First-principles data

| crystal | symmetry | system | method | remark | surface energy [J/m^2] |
|---|---|---|---|---|---|
| TaMo2CN2 | P-6m2 | (11-20) surface, 5.8 Å film | r2SCAN+SOC | doubtful: it includes the strain energy of another functional's geometry | 3.08 |